Calculated properties

## hydroxylated m-HfO2(-111) with 2.3 terminal and 2.3 bridging OH per nm², reaction O-H* + AsCl3 → O-AsCl2* + HCl (first ligand exchange), 1.31 nm² cell
r2SCAN+rVV10 results
remark: the reference surface relaxed to a lower form; the surface rearranged as it relaxed; charges from the smooth valence density
transition-state Bader charge of the reacting arsenic atom: 1.53 e
transition-state Bader charge of the reacting chlorine atom: -0.57 e

## clean GaAs(110), reaction GeH4(g) → GeH3* + H* (dissociative adsorption; GeH3 goes to the Ga atom and H to the As atom) at two bonded surface atoms (bare Ga and bare As), 1.35 nm² cell
r2SCAN+rVV10 results
transition-state Bader charge of the reacting As atom: -0.53 e
transition-state Bader charge of the reacting Ga atom: 0.68 e
transition-state Bader charge of the reacting Ge atom: 0.94 e
transition-state Bader charge of the reacting H atom: -0.21 e